DFT results

Task: estimate the r²SCAN+rVV10 result for a neutral Se vacancy in Y2CdSe4 in Pnma (Se-rich).
Answer: defect formation energy 3.38 eV